Computed values

According to GGA-PBEsol, MgCd2Hg2S5 (R3m) has a lowest optical-branch frequency at the BZ center (negative for an imaginary mode) of 20.34 cm⁻¹. According to GGA-PBEsol, TiV4W (F-43m) (remark: doubtful) has an electrical resistivity at 300 K of 113 μΩ·cm. At the HSE level, Ga3P2As (Pmn21) (on the lattice of Al3P2As) shows a calculated VBM–CBM gap of 2.1 eV. According to SCAN, Cs6Ag3AuI2 (I4mm) (remark: doubtful: it includes the strain energy of another functional's geometry) has an energy of mixing ΔE_mix (reference states: Cs3Au2I and Cs3Ag2I, both in space group P4/mmm) of 1.470 meV per atom.